First-principles data

* chalcopyrite LiGaTe2 in I-42d: PET-MAD-S 1.6+D3(BJ) (machine-learned potential) ΔHf -0.7 eV/atom
* CsGaS2-mC16 in C2/c, No. 15: LDA ΔHf -1.2 eV/atom
* ordered SrHf0.5Ti0.5O3 in P4/mmm, No. 123: PBEsol ΔHf -3.3 eV/atom
* Mg6SeTe5 in P-3m1, No. 164: revPBE (remark: doubtful: it includes the strain energy of another functional's geometry) ΔHf -0.9 eV/atom